{"formula": "monoclinic ZrO2", "sg": "P21/c", "case": "Nb on Zr's site next to Y on Zr's site, charge 0", "xc": "DFT-r2SCAN", "remark": "such values missed their lab check", "initial-state O 1s core-level shift ΔEB with respect to the perfect crystal for the atom at 4.2 Å from the defect centre [eV]": -0.13}